Simulation summary

crystal	case	method	remark	shortest distance from the molecule's H to an inhibitor's C [Å]	height of the precursor Ru atom above the topmost heavy atom of the undisturbed layer [Å]	net Bader charge of the adsorbed molecule [e]
pristine (100) surface of TiN	bis(ethylcyclopentadienyl)ruthenium adsorbed on a full inhibitor layer of 1-octanethiol (bound by OctSH → C8H17S* + ½ H2; 5.6 per nm²), 1.78 nm² supercell	r²SCAN+rVV10	its electronic state is in doubt	2.62	4.4	0.00